1. MgC₂S₂O₆F₆ (space group No. 148), p-type carriers: r2SCAN + SOC (remark: The holes are so heavy that they may hop rather than move in bands, which the calculation assumes) Seebeck coefficient α for a doping density of 1e+18/cm³ at 300 K 858 μV/K, Seebeck coefficient α for a doping density of 1e+19/cm³ at 300 K 660 μV/K, Seebeck coefficient α for a doping density of 1e+20/cm³ at 300 K 461 μV/K, Seebeck coefficient α for a doping density of 1e+21/cm³ at 300 K 261 μV/K
2. CdAs₂O₆ (space group No. 162): r2SCAN vibrational free energy at 50 K 79 meV/atom, vibrational free energy at 100 K 78 meV/atom, vibrational free energy at 200 K 71 meV/atom, vibrational free energy at 298 K 57 meV/atom, vibrational free energy at 600 K -17 meV/atom, vibrational free energy at 1000 K -170 meV/atom